## cubic perovskite BaMoO$_3$ (Pm$\bar{3}$m), +0.5% uniaxial strain along [001]
LAK results
density of states N(E) averaged over approximately E$_F$ ± 0.2 eV: 0.421 states/eV per atom
strain energy per atom: -0.343 meV per atom
σ (uniaxial, tension positive): 0.274 GPa

## BaTiV2O8 (P-3m1)
r2SCAN+rVV10 results
ΔE$_f$: -3.00 eV per atom